First-principles data

Within DFT-HSE06, PdSr$_3$Ba [I4mm] is found to have a density of states within about 0.2 eV of the Fermi level of 0.598 states/eV per atom.
Within DFT-PBEsol, a (0001) surface slab of Ag$_3$Mg (about 7 Å thick, with Zn for the outermost Ag) (remark: doubtful) is found to have a density of states within about 0.2 eV of the Fermi level of 0.441 states/eV per atom.
Within DFT-PBEsol, ZrBe$_2$ [P6/mmm] is found to have a density of states within about 0.2 eV of the Fermi level of 0.652 states/eV per atom and a mean Fermi velocity of 3.962 10⁵ m/s.
The (100) facet of Co$_2$N [Pnnm] (6.3 Å film) was studied in TASK (remark: doubtful: the average over energy may be far from the value at the Fermi level itself, and can even change the other way), where its density of states within about 0.2 eV of the Fermi level equals 1.007 states/eV per atom.
Within DFT-PBEsol, the (10$\bar{1}$0) facet of AuNi$_2$PtSc$_4$ [R$\bar{3}$m] (5.3 Å film) is found to have a density of states within about 0.2 eV of the Fermi level of 0.806 states/eV per atom.
Within SOGGA, the (11$\bar{2}$0) facet of InCuAgAu [P3m1] (8.9 Å film) (remark: doubtful) is found to have a density of states within about 0.2 eV of the Fermi level of 0.376 states/eV per atom.
Within DFT-r2SCAN, the (100) facet of AlZnPd$_2$Sr [I$\bar{4}$m2] (4.2 Å film) is found to have a density of states within about 0.2 eV of the Fermi level of 0.320 states/eV per atom.
The (100) facet of MnBaP [P4/nmm] (5.7 Å film) was studied in DFT-HSE06, where its density of states within about 0.2 eV of the Fermi level equals 0.421 states/eV per atom, its spin polarisation near the Fermi level equals -15.26 % and its largest spin moment on one atom equals 3.508 μB.